First-principles data

We ran HSE on Al₅AsSb₄ (Cm) and found that its ΔHf is -0.34 eV per atom. We ran PET-MAD-S 1.6 (machine-learned potential) on MgZn₂AsClI₂ (Pm) (remark: without LO-TO splitting) and found that its top zone-centre optical mode is 313 cm-1. We ran DD-PBE0 on SrZnGa₂O₅ (C2) and found that its calculated Eg is 4.27 eV. When Rb₃SbTe₃ (R3m) is calculated with HSE, the electron effective mass is 0.55 m_0. We ran LDA on RhNiCuAl₃ (P4mm) and found that its calculated Eg is 0.00 eV. When LiScPb₂O₆ (R3) (uniaxial strain ε = +1.6% along [112̄0]) is calculated with HSE, the calculated Eg (direct) is 2.248 eV. When ZnAl₂SnBi₄ (I4̄2m) is calculated with r²SCAN, the ΔHf is 0.03 eV per atom. When FrCsRb2Pt2H4 (Amm2) is calculated with HSE, the calculated Eg is 2.11 eV. When Sc2CuIn (P4/mmm) (at 1 GPa) is calculated with LDA, the lowest Γ-point phonon frequency excluding acoustic modes (imaginary reported as negative) is 112.9 cm-1. When VHf₂S₃Se₃ (P3m1) (using the VPt₂S₃Se₃ cell parameters) is calculated with rVV10+SOC, the density of states N(E) averaged over approximately EF ± 0.2 eV is 0.331 states/eV per atom, the max. atomic spin moment ms is 1.272 μ_B and the maximum magnitude of the site-projected orbital moment is 0.018 μ_B. We ran PET-MAD-S 1.6 (machine-learned potential) on FrRb₂I₂Br (Cm) and found that its bulk modulus K is 9 GPa. When CaIr₂SiGe (I4mm) (+2% (100) biaxial strain, out-of-plane dimension fixed) is calculated with HSE, the lowest Γ-point phonon frequency excluding acoustic modes (imaginary reported as negative) is 121.2 cm-1.